lithium orthothiostannate (Li4SnS4) (space group I-4, #82), compare: structure by RPBE against the same structure -> relative energy ΔE_RPBE with respect to the trial's reported lower-energy structure 20 meV/atom